Compound  Symmetry  measured  Functional  Result
LiLaAgZn  F-43m, No. 216  -  r²SCAN  density 5.83 g cm⁻³; energy above the lowest-energy combination of other phases 89 meV atom⁻¹; cohesive energy 2.64 eV/atom; DOS at the Fermi level 1.05 per eV per atom
P2TeO7  P1, No. 1  -  r²SCAN  density 3.75 g cm⁻³; energy above the lowest-energy combination of other phases 28 meV atom⁻¹; cohesive energy 4.76 eV/atom
La2Ge2Te  I4/mmm, No. 139  -  GGA-PBE  density 6.50 g cm⁻³; energy above the lowest-energy combination of other phases 157 meV atom⁻¹; cohesive energy 4.58 eV/atom; DOS at the Fermi level 0.48 per eV per atom
CsAgTe  Cmcm, No. 63  -  r²SCAN  density 4.74 g cm⁻³; energy above the lowest-energy combination of other phases 57 meV atom⁻¹; cohesive energy 2.67 eV/atom
double perovskite Sr2CoIrO6  C2/m  -  r2SCAN+U  density 7.04 g cm⁻³; energy above the lowest-energy combination of other phases -23 meV atom⁻¹
CeFe2B6  Immm, No. 71  -  r²SCAN  density 6.44 g cm⁻³; energy above the lowest-energy combination of other phases 19 meV atom⁻¹; cohesive energy 6.08 eV/atom; DOS at the Fermi level 0.29 per eV per atom
Cr3TeBr7  P3m1, No. 156  -  r²SCAN  density 4.48 g cm⁻³; energy above the lowest-energy combination of other phases 11 meV atom⁻¹; cohesive energy 2.99 eV/atom
Sr2GeP4  Fdd2, No. 43  -  r²SCAN  density 3.56 g cm⁻³; energy above the lowest-energy combination of other phases 300 meV atom⁻¹; cohesive energy 3.55 eV/atom
Ba2SrY4O9  R3  -  r²SCAN  density 5.33 g cm⁻³; cohesive energy 6.46 eV/atom
RbHo(SO4)2  P-3m1, No. 164  -  r²SCAN  density 3.59 g cm⁻³; energy above the lowest-energy combination of other phases 21 meV atom⁻¹
BaAl2SiTe6  P1, No. 1  -  r²SCAN  density 4.72 g cm⁻³; energy above the lowest-energy combination of other phases 35 meV atom⁻¹; cohesive energy 3.50 eV/atom
Rb3Bi2Br9  P-3m1  Rb3Bi2Br9 (phase not stated): density 4.51 g/cm³ (single crystal)  GGA-PBE  density 4.06 g cm⁻³; cohesive energy 2.63 eV/atom
tetragonal LiGdW2O8  I-4, No. 82  -  r2SCAN+U  density 7.32 g cm⁻³; energy above the lowest-energy combination of other phases 22 meV atom⁻¹
CsFeO2  P212121  -  r²SCAN  density 4.95 g cm⁻³; cohesive energy 4.55 eV/atom
hocartite (Ag2FeSnS4)  -  density 4.77 g/cm³ (hocartite, calculated for ideal formula, X-ray cell)  r²SCAN  density 4.71 g cm⁻³; energy above the lowest-energy combination of other phases 24 meV atom⁻¹; cohesive energy 3.57 eV/atom
K2HgTe4  I-42d, No. 122  -  r²SCAN  density 4.72 g cm⁻³; energy above the lowest-energy combination of other phases 79 meV atom⁻¹; cohesive energy 2.20 eV/atom
CsRb  Fm-3m, No. 225  -  GGA-PBE  density 1.59 g cm⁻³; energy above the lowest-energy combination of other phases 92 meV atom⁻¹; cohesive energy 0.65 eV/atom; DOS at the Fermi level 1.02 per eV per atom
AuCu3-type TmIn3  -  -  r²SCAN  density 8.90 g cm⁻³; energy above the lowest-energy combination of other phases -79 meV atom⁻¹; DOS at the Fermi level 0.46 per eV per atom
Sc4Be3Ge4  Pmm2, No. 25  -  r²SCAN  density 4.55 g cm⁻³; energy above the lowest-energy combination of other phases 65 meV atom⁻¹; cohesive energy 4.55 eV/atom; DOS at the Fermi level 0.47 per eV per atom
MnNiBeGa  F-43m, No. 216  -  r²SCAN  density 6.88 g cm⁻³; cohesive energy 3.85 eV/atom; DOS at the Fermi level 0.38 per eV per atom
ThNi2Si  Pmma, No. 51  -  r²SCAN  density 9.37 g cm⁻³; cohesive energy 5.62 eV/atom; DOS at the Fermi level 0.631 per eV per atom
Hf2Ti2Ag3  I4/mmm, No. 139  -  r²SCAN  density 9.92 g cm⁻³; energy above the lowest-energy combination of other phases 29 meV atom⁻¹; cohesive energy 4.44 eV/atom; DOS at the Fermi level 0.38 per eV per atom
TlScTe2  R-3m, No. 166  -  r²SCAN  density 6.57 g cm⁻³; energy above the lowest-energy combination of other phases -56 meV atom⁻¹; cohesive energy 3.75 eV/atom
angelellite (Fe4O3(AsO4)2)  -  density 4.867 g/cm³ (angelellite)  r²SCAN  density 4.82 g cm⁻³
SiNF  P2_13, No. 198  -  r²SCAN  density 3.42 g cm⁻³; energy above the lowest-energy combination of other phases 221 meV atom⁻¹; cohesive energy 5.39 eV/atom
TiTa2Os4IrB2  P4/mbm, No. 127  -  GGA-PBE  density 17.14 g cm⁻³; energy above the lowest-energy combination of other phases 40 meV atom⁻¹; cohesive energy 8.02 eV/atom; DOS at the Fermi level 0.23 per eV per atom
(C3H4N2)(C2N2S4)  P1, No. 1  -  r2SCAN+D3  density 1.59 g cm⁻³
TbOsGa3  Pm-3m  -  GGA-PBE  density 10.38 g cm⁻³; energy above the lowest-energy combination of other phases -5 meV atom⁻¹; DOS at the Fermi level 0.42 per eV per atom
Lu3Co11B4  P6/mmm  -  r²SCAN  density 9.77 g cm⁻³; energy above the lowest-energy combination of other phases 30 meV atom⁻¹; cohesive energy 5.30 eV/atom; DOS at the Fermi level 0.60 per eV per atom
CoCl2  P4_2/nmc, No. 137  CoCl2 (R-3m): density 3.37 g/cm³ (298 K), cohesive energy 3.42 eV per atom (heats of formation)  r²SCAN  density 2.93 g cm⁻³; cohesive energy 3.43 eV/atom
Ti2HgCBi2  P63/mmc  -  r²SCAN  density 9.36 g cm⁻³; energy above the lowest-energy combination of other phases 10 meV atom⁻¹; cohesive energy 4.11 eV/atom; DOS at the Fermi level 0.37 per eV per atom
As2Cl2F6  P2_1/m, No. 11  -  r2SCAN+D4  density 3.07 g cm⁻³